First-principles data

orthorhombic SrAgIn₂ (Cmcm), neutral silver-on-indium antisite defect, supercell of 32 atoms / r²SCAN / average nearest-neighbor outward relaxation at the defect site -0.036 Å / maximum change in position of a host atom 0.079 Å
rhombohedral V₃Mo₄ (R3̄) / HSE06 / D(E) averaged from about 0.4 eV below to about 0.4 eV above E_F 0.581 states/eV per atom
tetragonal Hf₃TaMn₄(110) surface (P4/mmm), thickness t = 4.4 Å / PBEsol+DMFT / largest persistent d-electron local moment in the paramagnet 1.642 μB / maximum instantaneous local moment of a d shell 2.488 μB / ratio of the quasiparticle effective mass to the band mass 2.496
Sr2CaMoN4 (Pmn21), neutral Ca vacancy, 32-atom cell / HSE06 / theoretical largest eigenvalue gap in the neighborhood of the Fermi level 2.398 eV / theoretical HOMO-LUMO gap 0.100 eV / total magnetic moment per cell 2 μB / largest local magnetic moment (spin contribution) 0.410 μB
trigonal ZrMoCN (P3), neutral molybdenum-on-zirconium antisite defect (3-fold site), 36-atom cell, chemical potentials of the pure elements / PBEsol / ΔE_f 0.85 eV
trigonal Cs₂NaMnH₆(112̄0) surface (P3̄m1), thickness t = 6.2 Å / r2SCAN+rVV10 / electron affinity (EA) 1.14 eV
CrPd2Au6 (C2/m), (010) surface, 7.9 Å film / r²SCAN (remark: not the ground state) / electron work function 4.89 eV
MoNi2 (I4/mmm) / MACE-MPA-0 (machine-learned potential) / bulk modulus 192 GPa
hexagonal Pd₃Ag(0001) surface (P6₃/mmc), thickness t = 4.6 Å / PBEsol / E_surf 1.44 J/m2
YMoN3 (P21/m), (110) surface, 6.0 Å film / r²SCAN / electron affinity (EA) 3.78 eV
Rb2SrSe2O8 (R-3m) / PBEsol / formation enthalpy -1.62 eV per atom
Sc2ZrPd3 (P4/mmm) / HISS / D(E) averaged from about 0.4 eV below to about 0.4 eV above E_F 0.631 states/eV per atom